First-principles data

## BaSrCo4P8 (space group P4/mmm), biaxial ε∥ = +1%, (001) plane
GGA-PBEsol results
density of states within about 0.4 eV of the Fermi energy: 0.566 states/eV per atom
average in-plane stress (σxx + σyy)/2 (tensile > 0): 2.182 GPa

## ordered TiSe1.5Te0.5 (space group P-6m2), uniaxially strained by -2.4% along [0001]
r²SCAN+D3(BJ) results
density of states within about 0.4 eV of the Fermi energy: 0.542 states/eV per atom
uniaxial stress (tension positive): -1.070 GPa